Simulation summary

r2SCAN+rVV10 run on GaY4Te2S [P2/m, No. 10] finished: optical absorption per unit volume of a small spherical particle in water between 400 and 700 nm = 19 μm²/μm³, optical absorption per unit volume of a small spherical particle in water between 700 and 1350 nm = 10 μm²/μm³
r²SCAN run on YAgNa2F6 [P2_1/c, No. 14] finished: average Bader volume per Na atom = 8.5 Å3, average Bader volume per Ag atom = 22.0 Å3, average Bader volume per Y atom = 12.4 Å3, average Bader volume per F atom = 16.5 Å3
r2SCAN+rVV10 run on GaSiTe [R-3m, No. 166] finished: E_form = -0.25 eV atom⁻¹
r²SCAN run on Ru6Th2C5 [P4/mbm, No. 127] finished: interband ε_2 at 3 eV = 17, interband ε_2 at 5 eV = 10
HSE run on C5H5CdCl3N4 [P2_1/c, No. 14] finished: calculated bandgap energy = 4.31 eV
r²SCAN run on AlGa2Ti5 [I4/mmm, No. 139] finished: R at λ = 450 nm = 49 %, R at λ = 550 nm = 53 %, R at λ = 633 nm = 53 %, R at λ = 650 nm = 54 %
r²SCAN run on Zn2Pt2YBa [P-3m1, No. 164] finished: single-crystal elastic constant C11 = 112 GPa, single-crystal elastic constant C12 = 78.0 GPa, single-crystal elastic constant C13 = 53.4 GPa, single-crystal elastic constant C33 = 78.6 GPa, single-crystal elastic constant C44 = 18.6 GPa, single-crystal elastic constant C14 = 3.0 GPa
r²SCAN run on CaZrS3O12 [R3c, No. 161] finished: distance to the convex hull = 2 meV/atom, E_coh = 5.15 eV atom⁻¹, calculated density = 2.53 g/cm³